HSE06 predicts that Cs4Na4Po3Te (space group I4mm) has a formation energy per atom of -1.06 eV/atom.

r2SCAN-L gives ordered Hf$_{0.75}$Ti$_{0.25}$N (space group Pmmm, orthorhombic) a formation energy per atom of -1.86 eV/atom.

HSE06 gives La$_2$Pd$_3$ (space group Immm, orthorhombic) a formation energy per atom of -0.94 eV/atom.

r2SCAN+rVV10 predicts that Sn$_3$Si$_2$C$_3$ (space group Fmm2, orthorhombic) (remark: doubtful: it includes the strain energy of another functional's geometry) has a formation energy per atom of 0.61 eV/atom.

WC gives CdN6 (space group C2) (remark: doubtful: it includes the strain energy of another functional's geometry) a formation energy per atom of 0.44 eV/atom. Experimentally, CdN6 (Pbca) has a formation enthalpy of 108 kcal/mol (298 K).

LDA predicts that LaNiP (space group I4$_1$md, tetragonal) has a formation energy per atom of -1.23 eV/atom.

r²SCAN predicts that Ga$_7$As$_5$Sb$_2$ (space group I$\bar{4}$m2, tetragonal) has a formation energy per atom of -0.36 eV/atom.

AM05 predicts that NaYS$_2$ (space group R3m, rhombohedral) (remark: doubtful: it includes the strain energy of another functional's geometry) has a formation energy per atom of -1.77 eV/atom.